First-principles data

Task: estimate the SevenNet-l3i5 (machine-learned potential) result for Gd₃O (space group P6₃22).
Answer: formation energy from the elements -1.48 eV/atom